First-principles data

Calculations on Bi₂PbO₄ (P2) with DFT-HSE06 yield a free-standing single-layer band gap calculated with the HSE06 hybrid functional of 2.75 eV.

Calculations on In₂La₄O₄Te₃ (I4/mmm) with DFT-r2SCAN yield a formation enthalpy of -2.56 eV per atom.